DFT results

- D0a TiCu3(100) surface, slab thickness = 8.5 Å: TM (remark: doubtful: it includes the strain energy of another functional's geometry) surface energy σ 2.24 J/m²
- ordered Sr0.2Ca0.8O(010) surface (C2/m, No. 12), slab thickness = 5.1 Å: HISS calculated min. direct gap 3.074 eV
- ordered Cs2S0.5Se0.5 (R-3m, No. 166), P replacing S (P_S), 1 of 4 replaced: HSE06 calculated largest Eg near the Fermi energy 1.369 eV, calculated gap between the highest occupied and lowest unoccupied levels 1.369 eV, total magnetic moment per cell 1 μB, highest spin magnetic moment among all atomic sites 0.323 μB
- Y6Al2N (Fm-3m, No. 225), neutral N vacancy defect (Vac_N), 36-atom host supercell: r2SCAN average outward relaxation of the first-neighbor shell around the defect 0.022 Å, max. displacement of host atoms 0.022 Å
- Ru2NiAg (Cmmm, No. 65), Ir replacing Ru (Ir_Ru), 1 of 18 replaced: r2SCAN electronic density of states near the Fermi level (within about 0.4 eV) 1.345 states/eV per atom
- MnRh5In4 (P4/mmm): PBEsol minimum optical phonon frequency ω_min at the Γ point (imaginary modes negative) 59.86 cm-1
- Fe2Pd5Pt (I4/mmm, No. 139): EAM (force field) isotropic shear modulus μ (Hill approximation) 64.38 GPa, Young's modulus (Voigt–Reuss–Hill average) 174.1 GPa, highest Γ-point phonon frequency of the simulation cell 243.2 cm-1, energy relative to the composition-weighted average of FePd3 and FePt3 in their Pm-3m forms 25.81 meV per atom, ν (Hill average) 0.352, longitudinal sound speed in the polycrystalline material 4.751 km/s
- Ba5Al5Sn (P-6m2, No. 187), Ga replacing Al (Ga_Al) (4-fold site), 1 of 20 replaced: HSE06 substitutional energy -0.22 eV
- Hf4Zr3N8 (C2/m), neutral Zr vacancy (site 1 of 2), 30-atom cell, from the pure elements: PET-MAD-S 1.6 (machine-learned potential) E_form 3.69 eV
- CaYAuSn (F-43m), Zr substituting for Ca, 12.5% Zr: r2SCAN electronic density of states near the Fermi level (within about 0.4 eV) 0.414 states/eV per atom
- Mg2CdHgSe4 (Cm, No. 8): GLLB-SC harmonic mean of the directional hole effective masses 0.452 m₀
- Hf2PdNiSi4 (Pm, No. 6), Ge replacing Si (Ge_Si) (site 4 of 4), 1 of 16 replaced: vdW-DF-C09 (remark: doubtful: it includes the strain energy of another functional's geometry) substitutional energy 0.20 eV
- Ge7C (P-43m, No. 215), neutral Ge vacancy defect (Vac_Ge) (next to 4 Ge), 32-atom host supercell: LDA electronic density of states near the Fermi level (within about 0.4 eV) 0.281 states/eV per atom
- In3Ga3P4Sb2 (P1): r2SCAN electronic density of states near the Fermi level (within about 0.4 eV) 0.041 states/eV per atom
- MnCo3Ga4(110) surface (P4/mmm, No. 123), slab thickness = 5.9 Å: HSEsol (remark: doubtful) spin polarisation near the Fermi level -11.39 %
- MgIrGe (P4/nmm, No. 129): r2SCAN+rVV10 calculated energy gap 0.00 eV